First-principles data

amorphous phase of InGaZnO4 (3 K/ps quench), Zn atom (bonded to 3 O and 1 H; to 4 O without the defect; 1.71 Å from the defect) at an O vacancy holding two H (charge 0; as two H on metals; the missing O was bonded to 1 In, 1 Ga and 2 Zn; nearest metals Ga at 1.9 Å, Zn at 2.2 Å, In at 2.4 Å, Zn at 2.5 Å and Ga at 3.5 Å) / HSE06 on r2SCAN geometries (remark: such values missed their lab check; a learned potential made the glass) / electric quadrupole interaction constant C_Q(⁶⁷Zn): 12.8 MHz
amorphous oxide with a metal composition of In:Ga:Zn = 2:1:3, Zn atom (bonded to 4 O at 1.96 to 2.05 Å) (the higher in coupling of 2 such), defect-free, melt-quenched sample 2 / LAK on r2SCAN geometries (remark: such values missed their lab check; a learned potential made the glass) / electric quadrupole interaction constant C_Q(⁶⁷Zn): 13.3 MHz
amorphous oxide with a metal composition of In:Ga:Zn = 2:1:2, Zn atom (bonded to 4 O; 3.60 Å from the defect) at an O vacancy holding one H (charge +1; as H on metal; the missing O was bonded to 2 In and 2 Zn; nearest metals In at 2.1 Å, In at 2.3 Å, Zn at 2.5 Å, Zn at 3.1 Å and In at 3.7 Å) / LAK on r2SCAN geometries (remark: such values missed their lab check; a learned potential made the glass) / electric quadrupole interaction constant C_Q(⁶⁷Zn): 21.1 MHz
amorphous oxide with a metal composition of In:Ga:Zn = 1:1:2, Zn atom (bonded to 4 O; 3.90 Å from the defect) at interstitial H (charge -1; as a hydroxyl; nearest metals Zn at 2.5 Å, Zn at 2.6 Å, Ga at 2.9 Å, In at 3.4 Å and Ga at 3.5 Å) / LAK on r2SCAN geometries (remark: such values missed their lab check; a learned potential made the glass; metals trap two of the electrons, and in HSE06 such forms are almost never as stable as charge +1) / electric quadrupole interaction constant C_Q(⁶⁷Zn): 23.7 MHz
amorphous indium-zinc oxide (1:1 In:Zn), Zn atom (bonded to 5 O; 3.69 Å from the defect) at an O vacancy holding one H (charge -1; as H on metal; the missing O was bonded to 1 In and 3 Zn; nearest metals Zn at 1.8 Å, Zn at 2.1 Å, In at 2.2 Å, Zn at 2.4 Å and Zn at 3.3 Å) / r2SCAN (remark: such values missed their lab check; a learned potential made the glass; it may ionize in a larger cell; metals trap two of the electrons, and in HSE06 such forms are almost never as stable as charge +1) / electric quadrupole interaction constant C_Q(⁶⁷Zn): -16.6 MHz / quadrupolar asymmetry parameter ηQ: 0.85
amorphous indium-zinc oxide (1:3 In:Zn), Zn atom (bonded to 3 O; to 4 O without the defect; 2.29 Å from the defect) at an O vacancy (charge 0; the missing O was bonded to 4 Zn; nearest metals Zn at 1.5 Å, Zn at 1.9 Å, Zn at 2.2 Å, Zn at 2.3 Å and Zn at 3.3 Å) / LAK on r2SCAN geometries (remark: such values missed their lab check; a learned potential made the glass; includes a lasting rearrangement of the glass) / electric quadrupole interaction constant C_Q(⁶⁷Zn): 46.6 MHz
amorphous oxide with a metal composition of In:Ga:Zn = 2:2:1, Zn atom (bonded to 4 O; 3.75 Å from the defect) at interstitial H (charge -1; as H on metal; nearest metals Ga at 1.7 Å, Zn at 1.7 Å, In at 3.0 Å, Ga at 3.0 Å and In at 3.2 Å) / LAK on r2SCAN geometries (remark: such values missed their lab check; a learned potential made the glass; usually not the lowest form at this charge; includes a lasting rearrangement of the glass) / electric quadrupole interaction constant C_Q(⁶⁷Zn): 16.0 MHz
amorphous oxide with a metal composition of In:Ga:Zn = 1:3:6, Zn atom (bonded to 4 O; 3.85 Å from the defect) at an O vacancy (charge +2; the missing O was bonded to 1 Ga and 2 Zn; nearest metals Zn at 1.9 Å, Ga at 2.4 Å, Zn at 2.5 Å, Ga at 2.8 Å and Zn at 3.6 Å) / r2SCAN (remark: such values missed their lab check; a learned potential made the glass) / electric quadrupole interaction constant C_Q(⁶⁷Zn): 19.4 MHz / quadrupolar asymmetry parameter ηQ: 0.34
amorphous oxide with a metal composition of In:Ga:Zn = 1:1:4, Zn atom (bonded to 4 O; 3.55 Å from the defect) at interstitial H (charge -1; as H on metal; nearest metals Zn at 1.7 Å, In at 1.9 Å, Zn at 2.5 Å, In at 2.9 Å and Zn at 3.2 Å) / HSE06 on r2SCAN geometries (remark: such values missed their lab check; a learned potential made the glass; usually not the lowest form at this charge) / electric quadrupole interaction constant C_Q(⁶⁷Zn): -36.7 MHz
amorphous oxide with a metal composition of In:Ga:Zn = 5:1:3, Zn atom (bonded to 4 O; 3.78 Å from the defect) at an O vacancy holding two H (charge 0; as two H on metals; the missing O was bonded to 2 In and 1 Zn; nearest metals In at 2.1 Å, In at 2.1 Å, Zn at 2.2 Å, In at 3.2 Å and Zn at 3.2 Å) / r2SCAN (remark: such values missed their lab check; a learned potential made the glass; the sign means little, as η is near 1) / electric quadrupole interaction constant C_Q(⁶⁷Zn): 14.4 MHz / quadrupolar asymmetry parameter ηQ: 0.93
amorphous In-Ga-Zn oxide (In:Ga:Zn = 1:2:1), Zn atom (bonded to 4 O at 1.96 to 2.10 Å), defect-free, quenched sample 4 / r2SCAN with semicore states (remark: such values missed their lab check; a learned potential made the glass) / electric quadrupole interaction constant C_Q(⁶⁷Zn): 24.4 MHz
amorphous Ga-Zn oxide (Ga:Zn = 1:5), Zn atom (bonded to 4 O at 1.83 to 2.03 Å), defect-free, quenched sample 2 / LAK on r2SCAN geometries (remark: such values missed their lab check; a learned potential made the glass; the sign means little, as η is near 1) / electric quadrupole interaction constant C_Q(⁶⁷Zn): -25.8 MHz
amorphous oxide with a metal composition of In:Ga:Zn = 3:1:2, Zn atom (bonded to 4 O; 3.71 Å from the defect) at interstitial H (charge -1; as H on metal; nearest metals Zn at 1.7 Å, In at 2.0 Å, Ga at 2.9 Å, Zn at 2.9 Å and Zn at 3.2 Å) / HSE06 on r2SCAN geometries (remark: such values missed their lab check; a learned potential made the glass; usually not the lowest form at this charge) / electric quadrupole interaction constant C_Q(⁶⁷Zn): 15.9 MHz
amorphous gallium-zinc oxide (1:2 Ga:Zn), Zn atom (with a share of the trapped electrons; neighbours O at 2.01, 2.04 and 2.08 Å; nearest metal Zn at 2.50 Å; 1.87 Å from the defect) at an O vacancy holding one H (charge -1; as H on metal; the missing O was bonded to 4 Zn; nearest metals Zn at 1.6 Å, Zn at 1.8 Å, Zn at 1.9 Å, Zn at 2.1 Å and Zn at 2.9 Å) / HSE06 on r2SCAN geometries (remark: such values missed their lab check; a learned potential made the glass; it may ionize in a larger cell; metals trap two of the electrons, and in HSE06 such forms are almost never as stable as charge +1) / electric quadrupole interaction constant C_Q(⁶⁷Zn): -17.7 MHz / quadrupolar asymmetry parameter ηQ: 0.87
amorphous oxide with a metal composition of In:Ga:Zn = 1:3:2, Zn atom (bonded to 4 O; 3.28 Å from the defect) at an O vacancy holding one H (charge +1; as H on metal; the missing O was bonded to 2 Ga and 1 Zn; nearest metals Ga at 1.7 Å, Zn at 1.9 Å, Ga at 2.1 Å, Ga at 2.9 Å and In at 3.5 Å) / r2SCAN (remark: such values missed their lab check; a learned potential made the glass) / electric quadrupole interaction constant C_Q(⁶⁷Zn): 22.9 MHz / quadrupolar asymmetry parameter ηQ: 0.56
amorphous oxide with a metal composition of In:Ga:Zn = 3:2:1, Zn atom (bonded to 5 O at 1.93 to 2.12 Å), defect-free, melt-quenched sample 2 / HSE06 on r2SCAN geometries (remark: such values missed their lab check; a learned potential made the glass) / electric quadrupole interaction constant C_Q(⁶⁷Zn): 24.8 MHz